- SiH2(NHtBu)2 adsorbed on Si(110), with one H on each top Si atom, coverage 0.60 per nm², intact: r2SCAN+rVV10 minimum nonbonded H(ads)···H(surf) distance 2.19 angstrom